Co6BGa2 (P-62m), magnetic moments reversed on every other (0001) plane
functional: LDA
magnetization M: 0.00 μB/atom

MnGeO2 (Cmc21), -2% equibiaxial strain in (010)
functional: LDA+U
magnetization M: 0.00 μB/atom

Hf2MnCo3 (R-3m), -1% equibiaxial strain in (0001)
functional: HSE06
magnetization M: 0.96 μB/atom

Ta2VSnSe8 (P3m1)
functional: LDA
magnetization M: 0.09 μB/atom